Simulation summary

[r²SCAN] orthorhombic ZrCaO3: lattice thermal conductivity along the most conductive direction at 300 K (BTE, r2SCAN) = 4.65 W/mK
[r²SCAN] Al2GaP3 (space group Cc): lattice thermal conductivity along the most conductive direction at 300 K (BTE, r2SCAN) = 39.93 W/mK
[r2SCAN+rVV10] GaCa2GeN (space group P2_1/m): lattice thermal conductivity along the most conductive direction at 300 K (BTE, r2SCAN) = 4.94 W/mK
[r2SCAN+rVV10] HgCd4Te5 (space group I-4), temperature: 300: lattice thermal conductivity along the most conductive direction at 300 K (BTE, r2SCAN) = 1.49 W/mK, mean κ_lat at 300 K with no phonon–isotope scattering (r2SCAN phonon BTE) = 1.42 W/mK, four-phonon scattering fraction for heat-carrying modes at 300 K from the Boltzmann transport equation with r2SCAN = 30.0 %, thermal-conductivity-weighted median phonon mean free path at 300 K from r2SCAN BTE calculations = 94.5 nm, r2SCAN phonon thermal conductivity in the a direction at 300 K from Boltzmann transport theory = 1.49 W/mK, component of the lattice thermal conductivity tensor along b at 300 K (DFT-r2SCAN, BTE) = 1.49 W/mK
[r²SCAN] KMg2Al3Si2O10F2 (space group C2), temperature: 300, grain: 20: lattice thermal conductivity along the most conductive direction at 300 K (BTE, r2SCAN) = 7.89 W/mK, mean κ_lat at 300 K with no phonon–isotope scattering (r2SCAN phonon BTE) = 5.57 W/mK, four-phonon scattering fraction for heat-carrying modes at 300 K from the Boltzmann transport equation with r2SCAN = 9.0 %, thermal-conductivity-weighted median phonon mean free path at 300 K from r2SCAN BTE calculations = 27.7 nm, r2SCAN phonon thermal conductivity in the a direction at 300 K from Boltzmann transport theory = 7.89 W/mK, component of the lattice thermal conductivity tensor along b at 300 K (DFT-r2SCAN, BTE) = 7.58 W/mK
[r²SCAN] CaGa10O16 (space group R3m): lattice thermal conductivity along the most conductive direction at 300 K (BTE, r2SCAN) = 5.32 W/mK
[r²SCAN] Be2SiO4 (space group R-3): lattice thermal conductivity along the most conductive direction at 300 K (BTE, r2SCAN) = 80.45 W/mK
[r²SCAN] Sc3BiS6 (space group P2_1/m): lattice thermal conductivity along the most conductive direction at 300 K (BTE, r2SCAN) = 2.43 W/mK
[r²SCAN] Ga2MgGeN4 (space group I-42m): lattice thermal conductivity along the most conductive direction at 300 K (BTE, r2SCAN) = 89.60 W/mK
[r2SCAN+rVV10] chalcopyrite Ga2AsP: lattice thermal conductivity along the most conductive direction at 300 K (BTE, r2SCAN) = 41.89 W/mK
[r2SCAN+rVV10] Al2PbTe (space group I-42d): lattice thermal conductivity along the most conductive direction at 300 K (BTE, r2SCAN) = 8.40 W/mK
[r2SCAN+rVV10] Al4ZnAs4Se (space group R3m): lattice thermal conductivity along the most conductive direction at 300 K (BTE, r2SCAN) = 29.07 W/mK
[r²SCAN] In2SbP (space group I-42d): lattice thermal conductivity along the most conductive direction at 300 K (BTE, r2SCAN) = 14.04 W/mK, r2SCAN isotope effect P = (κ_pure − κ_nat)/κ_nat on the lattice thermal conductivity at 300 K = 0.37 %
[r2SCAN+rVV10] PtK2Se2 (space group Immm): lattice thermal conductivity along the most conductive direction at 300 K (BTE, r2SCAN) = 6.17 W/mK
[r²SCAN] YVO4 (space group I41/amd): lattice thermal conductivity along the most conductive direction at 300 K (BTE, r2SCAN) = 11.30 W/mK
[r²SCAN] Sr2YTaO6 (space group P21/c): lattice thermal conductivity along the most conductive direction at 300 K (BTE, r2SCAN) = 3.33 W/mK